crystal  symmetry  system  theory  remark  defect formation energy [eV]
La2Ni4GaSi3  P-4m2  neutral Si vacancy (4-fold site), 30-atom cell, from the pure elements  hybrid DFT (HSE06)  doubtful: it includes the strain energy of another functional's geometry  2.70
ordered PbCdS1.5Te0.5  P1, #1  neutral F at an interstitial site, 32-atom host supercell, chemical potentials taken from the elemental phases  SevenNet-0 (machine-learned potential)  -  -2.51
Ca2Cu4GeAs3  P-4m2  neutral As-on-Cu antisite (site 1 of 3), 30-atom cell, from the pure elements  r²SCAN+D3(BJ)  -  2.17
Nb2PtPd9  P4/mmm, #123  neutral antisite Pt on the Pd sublattice (site 3 of 4), 24-atom host supercell, chemical potentials taken from the elemental phases  r²SCAN+SOC  doubtful: it includes the strain energy of another functional's geometry  -0.38
Y4BiAs2Se  P2/m, #10  neutral antisite Se on the As sublattice (site 2 of 2), 32-atom host supercell, chemical potentials taken from the elemental phases  hybrid DFT (HSE06)  doubtful: it includes the strain energy of another functional's geometry  -0.24
Hf4PtSe6Te4  P3m1, #156  neutral Se vacancy (site 2 of 6), 45-atom host supercell, chemical potentials taken from the elemental phases  SevenNet-0 (machine-learned potential)  doubtful: it includes the strain energy of another functional's geometry  2.85
W2MoReS8  Imm2, #44  neutral antisite Re on the W sublattice, 24-atom host supercell, chemical potentials taken from the elemental phases  r²SCAN+rVV10  doubtful: the cells may differ in a second way, such as a distortion that only some of them made, so their differences needn't come from the stated change  1.69
Co2Pt2Ni3  C2/m, #12  neutral C at an interstitial site, 28-atom host supercell, chemical potentials taken from the elemental phases  PET-OMat-S (machine-learned potential)  -  1.19
Pd3Ag  Cmmm, #65  neutral Ag vacancy, Ag-rich case, periodic cell with 32 atoms  DFT-PBEsol  -  1.44
TiSn2PtSe8  P1, #1  neutral Se vacancy (site 3 of 8), 24-atom host supercell, chemical potentials taken from the elemental phases  hybrid DFT (HSE06)  doubtful: it includes the strain energy of another functional's geometry  0.95
HfGaS  P4/nmm, #129  neutral Hf vacancy, 24-atom host supercell, chemical potentials taken from the elemental phases  r²SCAN+SOC  doubtful: it includes the strain energy of another functional's geometry  3.89
Rb2ReCl6  Fm-3m, #225  neutral He at an interstitial site, 36-atom host supercell, chemical potentials taken from the elemental phases  DFT-PBEsol  not the ground state  0.26